revPBE+D3(BJ) predicts that LuGa2AlS6 (space group R3) (remark: doubtful: it includes the strain energy of another functional's geometry) has a ΔHf of -1.18 eV per atom. r²SCAN+rVV10 predicts that Ni2CuIn (space group F-43m) (remark: doubtful: it includes the strain energy of another functional's geometry) has a ΔHf of 0.00 eV per atom. WC gives MgCd3Sn2O6 (space group P3m1) a ΔHf of -1.32 eV per atom. PET-MAD-S 1.6 (machine-learned potential) gives a sheet of Re2MoS5Se a ΔHf of -0.57 eV per atom. PBE+D3(BJ) predicts that Bi2Sr2CaCu2O8 (space group I4/mmm) has a ΔHf of -1.74 eV per atom. PBE+rVV10L predicts that HfRuCoNi (space group F-43m) has a ΔHf of -0.15 eV per atom. rVV10 predicts that MoReS4 (space group P-6m2) has a ΔHf of -0.66 eV per atom. MACE-MPA-0 (machine-learned potential) predicts that TaCuAl2 (space group I-4m2) has a ΔHf of -0.15 eV per atom. DFT-PBE predicts that WMoN2Br2 (space group P-6m2) (remark: doubtful: it includes the strain energy of another functional's geometry) has a ΔHf of 0.38 eV per atom. PET-OMAD-S (machine-learned potential) gives SrHg2PAs (space group P4mm) a ΔHf of -0.29 eV per atom. DFT (LDA) predicts that ordered Si0.5Ge0.5 (space group P3m1) has a ΔHf of 0.02 eV per atom. DFT (LDA) predicts that ordered W0.25Mo0.75Ru (space group P-6m2) (remark: doubtful: it includes the strain energy of another functional's geometry) has a ΔHf of 0.09 eV per atom. MACE-MPA-0 (machine-learned potential) predicts that Ca3PbSe4 (space group Pmmm) has a ΔHf of -1.66 eV per atom. DFT-PBEsol predicts that WNbCN (space group P-6m2) has a ΔHf of -0.43 eV per atom. r²SCAN+D3(BJ) predicts that LiMgAlF6 (space group P312) (remark: doubtful: it includes the strain energy of another functional's geometry) has a ΔHf of -3.70 eV per atom. DFT (LDA) gives Ta3WC4 (space group C2/m) (C2/m order with 46% unlike pairs) a ΔHf of -0.46 eV per atom. r²SCAN+rVV10 gives Ge3ZrSn2O9 (space group Cmmm) (remark: doubtful: it includes the strain energy of another functional's geometry) a ΔHf of -1.65 eV per atom. DFT-PBEsol predicts that AlB12C2 (space group R-3m) has a ΔHf of -0.04 eV per atom. DFT (LDA) predicts that MoRe3 (space group I4/mmm) (remark: doubtful: it includes the strain energy of another functional's geometry) has a ΔHf of 0.13 eV per atom. DFT (LDA) predicts that FeB-type TiSi (space group Pnma) (remark: doubtful: it includes the strain energy of another functional's geometry) has a ΔHf of -0.84 eV per atom. Experimentally, it has a formation enthalpy of -39.2 kcal/mol (298 K). PBE+D3 gives K5AgSe3 (space group P-62m) a ΔHf of -0.87 eV per atom. LAK predicts that Ba2HfZrO6 (space group P4/mmm) (remark: doubtful: it includes the strain energy of another functional's geometry) has a ΔHf of -3.68 eV per atom. DFT-r2SCAN predicts that LaYAl2O6 (space group P-3m1) (remark: doubtful: it includes the strain energy of another functional's geometry) has a ΔHf of -3.47 eV per atom. DFT-r2SCAN gives Ga5AlAs5Sb (space group P3m1) a ΔHf of -0.41 eV per atom.